First-principles data

Task: estimate the r2SCANh result for Bi2Ti2O7 (bismuth pyrotitanate) (Cc).
Answer: cell volume per atom 12.9 Å³ per atom

Q: What does DFT (r2SCAN) give for CaMg2P2 (P63/mmc)?
A: The cell volume per atom is 21.8 Å³ per atom.